{"compound": "beta-Ga₂O₃", "system": "(V_O + Li_Ga) complex, charge +1, spin 1/2, on the Ga site with 4 O at a mean 1.84 Å and the O site with 3 Ga at a mean 1.91 Å, about C1 symmetry, nucleus: O with 3 Ga at 1.86 to 2.01 Å, 2.53 Å from the atom with the most spin", "method": "HSE", "¹⁷O A_iso [MHz]": -31.3, "¹⁷O anisotropic HFCC A_aniso (A∥ = A_iso + 2A_aniso) [MHz]": -22.8, "electric quadrupole interaction constant eQV_zz/h of O-17 [MHz]": 3.22, "η": 0.11, "atomic spin population (Voronoi partitioning) [electrons]": 0.129, "spin-up minus spin-down s occupation in the atom's PAW sphere [electrons]": 0.005}
{"compound": "cubic Y2O3", "space_group": "Ia-3", "system": "Ca on Y's site next to Hf on Y's site, charge +1, spin 1/2, on the Y site with 6 O at a mean 2.28 Å and the Y site with 6 O at a mean 2.28 Å, about C1 symmetry, nucleus: O with 4 Y at 2.25 to 2.33 Å, 2.85 Å from the atom with the most spin", "method": "PBEsol on HSE06 geometries", "¹⁷O A_iso [MHz]": -4.26, "¹⁷O anisotropic HFCC A_aniso (A∥ = A_iso + 2A_aniso) [MHz]": -13.9, "atomic spin population (Voronoi partitioning) [electrons]": 0.092}
{"compound": "alpha-quartz SiO2", "space_group": "P3221", "system": "Al on Si's site next to Hf on Si's site, charge 0, spin 1/2, about C1 symmetry, nucleus: O with 2 Si at 1.61 to 1.62 Å, 4.75 Å from the atom with the most spin", "method": "HSE", "remark": "HSE06, which gave the structure, may spread the hole too far", "¹⁷O A_iso [MHz]": -0.32, "¹⁷O anisotropic HFCC A_aniso (A∥ = A_iso + 2A_aniso) [MHz]": -4.54, "electric quadrupole interaction constant eQV_zz/h of O-17 [MHz]": -5.08, "η": 0.37, "atomic spin population (Voronoi partitioning) [electrons]": 0.024, "Np↑ − Np↓ in the atom's PAW sphere [electrons]": 0.022}
{"compound": "wurtzite ZnO", "space_group": "P63mc", "system": "Al on Zn's site next to Cu on Zn's site, charge +1, spin 1/2, about Cs symmetry, nucleus: O with 1 Cu at 1.93 Å and 3 Zn at 1.97 to 1.99 Å, 1.93 Å from the atom with the most spin, mean of 2 alike", "method": "DD-PBE0 on HSE06 geometries", "¹⁷O A_iso [MHz]": -14.7, "¹⁷O anisotropic HFCC A_aniso (A∥ = A_iso + 2A_aniso) [MHz]": -10.0, "electric quadrupole interaction constant eQV_zz/h of O-17 [MHz]": -0.91, "atomic spin population (Voronoi partitioning) [electrons]": 0.054}
{"compound": "monoclinic HfO2", "space_group": "P21/c", "system": "Mg on Hf's site next to Nb on Hf's site, charge 0, spin 1/2, about C1 symmetry, nucleus: O with 3 Hf at 2.03 to 2.16 Å, 2.88 Å from the atom with the most spin", "method": "r2SCAN on HSE06 geometries", "remark": "this charge is never the stable one; in a test radical the isotropic part was over 25% off the all-electron value", "¹⁷O A_iso [MHz]": -6.40, "¹⁷O anisotropic HFCC A_aniso (A∥ = A_iso + 2A_aniso) [MHz]": -6.50}
{"compound": "HfZrO4", "space_group": "Pc", "system": "Ag on Hf's site, polar orthorhombic phase, Hf and Zr in alternate (001) planes, charge -2, spin 1/2, about C1 symmetry, nucleus: O with 1 Hf at 2.12 Å, 2 Zr at 2.14 to 2.21 Å and 1 Ag at 2.28 Å, 2.28 Å from the atom with the most spin", "method": "HSE", "¹⁷O A_iso [MHz]": -38.8, "¹⁷O anisotropic HFCC A_aniso (A∥ = A_iso + 2A_aniso) [MHz]": -15.9, "electric quadrupole interaction constant eQV_zz/h of O-17 [MHz]": -0.85, "η": 0.85, "atomic spin population (Voronoi partitioning) [electrons]": 0.092, "spin-up minus spin-down s occupation in the atom's PAW sphere [electrons]": 0.005}
{"compound": "monoclinic ZrO2", "space_group": "P21/c", "system": "F on O's site next to Sc on Zr's site, charge +1, spin 1/2, on the O site with 3 Zr at a mean 2.09 Å, about C1 symmetry, nucleus: O with 3 Zr at 2.05 to 2.17 Å, 2.74 Å from the atom with the most spin", "method": "r2SCAN on HSE06 geometries", "remark": "in a test radical the isotropic part was over 25% off the all-electron value", "¹⁷O A_iso [MHz]": -9.54, "¹⁷O anisotropic HFCC A_aniso (A∥ = A_iso + 2A_aniso) [MHz]": -10.2}
{"compound": "A-type La₂O₃", "system": "(Hᵢ + Si_La) complex, charge +1, spin 1/2, about C1 symmetry, nucleus: O with 4 La at 2.32 to 2.43 Å, 4.6 Å from the atom with the most spin", "method": "PBEsol on HSE06 geometries", "remark": "this charge is never the stable one; probably depends on the cell's size", "¹⁷O A_iso [MHz]": -0.26, "¹⁷O anisotropic HFCC A_aniso (A∥ = A_iso + 2A_aniso) [MHz]": -3.24, "electric quadrupole interaction constant eQV_zz/h of O-17 [MHz]": 0.84, "atomic spin population (Voronoi partitioning) [electrons]": 0.068}